Simulation summary

compound	case	theory	remark	result
breakdown of surface-bound SiH3CH3 to adsorbed CH3 and SiH3 fragments on (010)-oriented ScSi (Sc/Si surface termination, unit cell edges c < a < b)	-	rev-vdW-DF2	-	C–Si distance in the transition state, breaking bond 2.75 Å; transition-state imaginary-mode wavenumber with immobile slab atoms, sign dropped 114 cm⁻¹; net charge on the adsorbate at the saddle point (Bader partitioning) -1.17 e; zero-point energy correction to the forward activation energy -0.08 eV
non-crystalline RuSi	generated by the melt-quench method, ionic motion neglected	LDA + Kubo-Greenwood on PBEsol geometries	the same calculation in r2SCAN missed its lab check on glasses; the true value may be far higher, owing to localization; a learned potential made the glass	electrical resistivity in the T → 0 limit 364 uOhm cm
native oxide of molybdenum, modeled as amorphous MoO3 with 4.1 OH per nm²	MoO2Cl2 adsorbed on a full inhibitor layer of (dimethylamino)trimethylsilane (bound by SiMe3(NMe2) + H* → SiC3H9* + C2H7N; 2.7 per nm²), less one molecule per cell,, 1.46 nm² periodic slab, gas held at 10 Pa	transition-state theory on HSE06-D3(BJ)//r2SCAN+rVV10	not checked against measurements; one patch of a glass that a learned potential made; with estimated vibrations	common logarithm of the fraction of sites occupied by the intact molecule at equilibrium at 400 °C, disregarding reactions -6.7
bare W(110)	reaction [C4H12NSi]* + Mo(NMe2)4 → NMe2* + [C4H12NSi]Mo(NMe2)3* (Mo(NMe2)4 = tetrakis(dimethylamido)molybdenum) at a full inhibitor layer of bis(dimethylamino)dimethylsilane (bound by SiMe2(NMe2)2 → SiC4H12N* + C2H6N*; 1.3 per nm²), 1.48 nm² cell, gas at 10 Pa	transition-state theory on rev-vdW-DF2//r2SCAN+rVV10	not checked against measurements; from a constrained structure, not a true saddle; the final products' energy is unknown; with estimated vibrations	log10(r_net / s⁻¹) per site at 150 °C, competing reactions neglected -45.8; log10(r_net / s⁻¹) per site at 250 °C, competing reactions neglected -38.2; log10(r_net / s⁻¹) per site at 350 °C, competing reactions neglected -33.1
pair of neutral Mg and Mo atoms in vacuum	lowest state found, impact parameter b = 0, vs. Ecm	scalar-relativistic Hartree-Fock	not checked against measurements	closest-approach distance at 1 eV 2.416 Å; closest-approach distance at 3 eV 2.066 Å; closest-approach distance at 10 eV 1.662 Å; closest-approach distance at 30 eV 1.321 Å; closest-approach distance at 100 eV 1.004 Å; closest-approach distance at 300 eV 0.726 Å
C7H5NO4 in an aqueous medium	singlet, protonated at carboxyl O ×2; ligand, in any protonation state: dipicolinate	B3LYP-D4/C-PCM with no outer waters	-	r(O–H) for the most positive H 0.976 Å; ZPE 309.1 kJ/mol
aqueous [As(C3H2O4)(OH)4]⁻ ion	trigonal bipyramidal, singlet, ligand bound by 1 carboxyl O; ligand, in any protonation state: malonate	ωB97M-V/SMD//B3LYP-D4 with no outer waters	-	E(HOMO) -9.825 eV; LUMO energy (may be a diffuse state) 0.600 eV; solvation energy from a continuum solvent model -294.4 kJ/mol; electric dipole moment μ (centre-of-mass origin) 15.17 D
monoclinic HfO2	Nb_Hf-V_O pair, on O bonded to 3 Hf at 2.08 Å on average, magnetization 1 μB per cell at charge -2 and 2 μB per cell at charge -3, not the lowest-energy form at charge -2	DD-r2SCAN	a lower electronic state was found; the spin is unsure; the host also self-traps holes; such values missed their lab check	vertical transition energy for radiative hole capture, initial charge state -3 4.91 eV; vertical photoionization energy for hole emission from charge state -2 6.51 eV
clean (0001) facet of Ru	reaction Hf(NMe2)4 → Hf(NMe2)3* + NMe2* (Hf(NMe2)4 = tetrakis(dimethylamido)hafnium) at a full inhibitor layer of 1,2,4-triazole (bound by triazole → C2H3N3*; 3.8 per nm²), less one molecule per cell,, 1.57 nm² periodic slab, gas held at 10 Pa	transition-state theory on r2SCAN+rVV10	not checked against measurements; from a constrained structure, not a true saddle; the inhibitors move aside, over an unknown barrier; the product can fall back, so it assumes a further step that takes 1 s; the rate leaves out the wait in a deeper state, so may be far too fast; the top may be a constrained point on the way into the layer; with estimated vibrations	log10(r_net / s⁻¹) per site at 150 °C, competing reactions neglected 4.1; log10(r_net / s⁻¹) per site at 250 °C, competing reactions neglected 1.7; log10(r_net / s⁻¹) per site at 350 °C, competing reactions neglected -1.8
HF-treated TiO2 anatase (101) (bare before treatment, 7.8 HF/nm² adsorbed)	reaction HF(g) → HF(surface, split or whole), in-plane supercell area: 1.16 nm2	rev-vdW-DF2//r2SCAN+rVV10	not checked against measurements; a rebuilt layer, which a real surface needn't reach	avg. reaction energy, zero to current coverage -1.10 eV; mean reaction energy between 5.2 nm⁻² and this coverage -0.93 eV
YF3(010)	reaction Y* + F* + Al(CH3)3(g) → Y(CH3)* + AlF(CH3)2(g) at a top Y atom (originally bonded to 8 F), in-plane supercell area: 1.66 nm2	rev-vdW-DF2//r2SCAN+rVV10	not checked against measurements	reaction energy of the ligand's uptake 0.77 eV
low-density amorphous InGaZnO4 (5.53 g/cm³)	O atom (neighbours Ga at 1.94 Å (which has 3 O), Ga at 1.94 Å (4 O), Zn at 2.17 Å (4 O), In at 2.27 Å (4 O); 2.7 Å from the defect) at an O vacancy holding one H (charge +1; as H on metal; the missing O was bonded to 1 In and 2 Ga; nearest metals Ga at 1.8 Å, Ga at 1.8 Å, In at 2.2 Å, Zn at 3.4 Å and In at 3.4 Å)	r2SCAN meta-GGA	not checked against measurements; a learned potential made the glass; without the cell's charged background, about 0.2 eV higher per unit of positive charge; with the core hole its sign may differ	initial-state ΔBE(O 1s) vs. the O mean in the defect-free film 1.59 eV; O 1s BE shift (initial state only, same atom, defective minus pristine) 0.44 eV
the aqueous cleavage of the Hf-O bond of Hf(OH)3-OZr(OH)3 (a cluster model of doped or mixed HfO2) by H2O2 (keeping its O-O bond)	3 further explicit waters, etchant at 1 mol/L, a path on which the metal first binds the new group	ωB97M-V/SMD//B3LYP-D4	this method missed its lab check; the change with temperature is unreliable; the metal has fewer neighbors than in many solids, so may react far more easily than its film; the metal may hold too few waters; ωB97M-V's barriers on metals are below measured ones; forms with a further bridge, which can be much lower, were left out	Gibbs free energy barrier at 80 °C (largest rise from the reactants or any preceding minimum) 57.7 kJ/mol; log10 k (Eyring, per bond, k in s⁻¹, 80 °C, 1 M etchant) 4.3
monoclinic Hf0.5Zr0.5O2, space group P21/c, with Ga on 12.5% and Nb on 12.5% of cation sites	cell and ions relaxed to zero stress, single Hf12Zr12Ga4Nb4O64 SQS cell	DFT-LDA	not checked against measurements	energy relative to the polar orthorhombic Pca2_1 phase -45.5 meV per formula unit
second intermediate in the aqueous cleavage of the Ti-N bond of Ti(OOH)(OH)2-NHTi(OH)3 (a cluster model of titanium nitride in peroxide) by H3PO4	3 further explicit waters, etchant at 1 mol/L, a path on which the metal first binds the new group; at this point: with the bond whole and a new group other than water on the metal	ωB97M-V/SMD//B3LYP-D4	-	bond order (Wiberg) of the Ti–N linkage to the departing fragment 0.52; q_IAO(central Ti) 1.48 e; q_IAO(leaving N) -0.93 e
clean Si(111)-2×2 with adatoms	band of the wag of SiH2 bonded to C and Si (mixed with the rock of CH3 bonded to Si; Si-C stretch of CH3 bonded to Si; one mode per cell) at the reacting site after the step SiH3CH3(g) → SiH2CH3* + H* (at an adatom and the nearest rest atom (bare Si and bare Si)), slab model with a cell area of 1.5 nm²	rev-vdW-DF2	not checked against measurements; the product may have lower forms	integrated IR absorption intensity per cell, polarised along the surface normal 3.9 km/mol